PET-OMat-S (machine-learned potential) predicts that ZrHf2CN2 (space group Pm, No. 6) has a transverse speed of sound in a polycrystal of 3.689 km/s and an elastic Debye temperature of 530.1 K.

PET-OMat-S (machine-learned potential) gives the (010) MnP-type PdGe surface (7.2-Å-thick slab) a surface energy of 0.96 J/m².

PBEsol+D3(BJ) gives a 2D sheet of ordered Sn0.5Ge0.5SSe (space group C2/m, No. 12) (number of layers: 1) a formation energy of -0.24 eV per atom.

MACE-MPA-0 (machine-learned potential) gives a sheet of Ta3NbC2S4 an energy of mixing from Nb2CS2 and Ta2CS2 as such sheets of -5.999 meV/atom.

GGA-PBEsol predicts that a neutral Ag vacancy in delafossite AlAgO2 (space group R-3m, No. 166) (28-atom host supercell, chemical potentials taken from the elemental phases) (remark: doubtful: it includes the strain energy of another functional's geometry) has a formation energy of 1.49 eV.

PBE+D3(BJ) gives a neutral Na vacancy in Na2Te (space group Fm-3m, No. 225) (24-atom supercell, Te-rich conditions) (remark: doubtful: it includes the strain energy of another functional's geometry) a formation energy of 1.41 eV.

r²SCAN gives the (010) NbScSi2 surface (space group Pmc21, No. 26) (15.6-Å-thick slab) a surface energy of 2.03 J/m².

PBE0 gives VCa2N3 (space group C2/c, No. 15) a calculated band gap of 3.49 eV.

GGA-PBEsol gives the (11-20) WC-type VN surface (5.5-Å-thick slab) a density of states within about 0.2 eV of the Fermi level of 0.805 states/eV per atom.

GGA-PBEsol predicts that a 2D sheet of HgSbS3 has a hole mass (harmonic mean over directions) of 0.442 m_e.

r²SCAN gives alpha-PbO2-type SnO2 (space group Pbcn, No. 60) (remark: doubtful: it includes the strain energy of another functional's geometry) a formation energy of -1.85 eV per atom. When SnO2 (rutile, P42/mnm) is measured, the formation enthalpy is -138.8 kcal/mol, or -2.006 eV/atom.

LDA gives InAlGa2As4 (space group P-42m) a highest zone-centre vibration of the computed cell of 355.5 cm⁻¹ and an energy of mixing from InGa3As4 and InAl3As4 in the P-43m structure of 2.031 meV/atom.

rev-vdW-DF2 gives ordered W0.5Mo0.5O3 (space group Pm, No. 6) (remark: doubtful) an electron effective mass of 0.74 electron masses.

LDA predicts that the (11-20) Al2O3 surface (space group R3m, No. 160) (4.5-Å-thick slab) has an ionization energy of 6.73 eV.

GGA-PBE predicts that a P substitutional on C (next to 3 Si and 1 Ta) in TaSiC2 (space group P63mc, No. 186) (1 of 16 replaced) has a substitution energy of -0.02 eV.

HSE predicts that the (010) ordered AlP0.25As0.5Sb0.25 surface (space group Cm, No. 8) (4.1-Å-thick slab) has a calculated smallest direct gap of 2.715 eV.